Crystal, Case, Method, Remark, Result
Si2H6 on the GaN(0001) surface with 3/4 ML OH and 1/4 ML H2O on the top Ga atoms, "not dissociated, surface concentration 0.95E14 cm-2", RPBE-D3//r2SCAN+rVV10, "not checked against measurements; the slab has an unscreened polarization field; the surface is metastable, as it has a lower form", adsorption energy E_ads (negative = exothermic) -0.27 eV
MoO2Br2 adsorbed on Si-precovered Mo(321) with 5.4 Si atoms per nm², cell cross-section 1.11 nm^2, RPBE//rev-vdW-DF2, the same calculation in rev-vdW-DF2 missed its lab check on clean surfaces; it may split as it lands, E_ads (negative if bound) -1.96 eV
Ru(CH2CHCH2)2(cod) adsorbed on Ru(0001) precovered with 1.9 CH2CHCH2 per nm², "1.59 nm² cell, cod: 1,5-cyclooctadiene", RPBE//rev-vdW-DF2, the same calculation in rev-vdW-DF2 missed its lab check on clean surfaces, E_ads (negative if bound) 0.72 eV
CO2 adsorbed on the Rh(100) surface, -, r2SCAN+rVV10//rev-vdW-DF2, the same calculation in rev-vdW-DF2 missed its lab check, "E_ads (negative if bound) -0.75 eV; reaction energy to form it from the gases H2O, CH4 and H2 1.57 eV"
"EtOH adsorbed on Ge(111), with one Cl on each top Ge atom", "not dissociated, surface concentration 0.80E14 cm-2", ωB97M-V//r2SCAN+rVV10, not checked against measurements, adsorption energy E_ads (negative = exothermic) -0.24 eV